DFT results

| Formula | Symmetry | Case | Theory | Remark | Phonon-limited resistivity at 300 K [μΩ cm] |
|---|---|---|---|---|---|
| hexagonal Lu2NS | P6_3/mmc | - | DFT (PBEsol) | - | 22.6 |
| rhombohedral Ba2IrCu | R3m | - | DFT (PBEsol) | doubtful | 22.9 |
| monoclinic V6C3N2 | C2/m | on the lattice of Ti6C3N2 | DFT (r2SCAN) | - | 49.1 |
| Hf2Cu2Si2AsP | P4mm | - | DFT (r2SCAN) | - | 15.7 |
| rhombohedral LaCuGa2 | R-3m | - | DFT (PBEsol) | - | 28.2 |
| tetragonal Mg3TiRh4 | P4/mmm | - | DFT (r2SCAN) | - | 6.4 |
| monoclinic TaNbMo2 | C2/m | - | DFT (PBEsol) | - | 5.1 |
| hexagonal Ti4InC2P | P-6m2 | - | DFT (r2SCAN) | - | 22.7 |